First-principles data

With DFT (LDA), we obtain for GaGeV₄ in P4/mmm a volume of 13.1 Å³/atom. With HISS+SOC, we obtain for Sc3AgGa5 in P-62m a volume of 17.7 Å³/atom. Calculations on Ag₂HfLiNaS₄ in P-42m (biaxial ε∥ = -2%, (001) plane) with DFT-r2SCAN yield a volume of 24.1 Å³/atom. With DFT-PBEsol, we obtain for CdS₄Te₂Zn₅ in P3m1 a volume of 22.9 Å³/atom.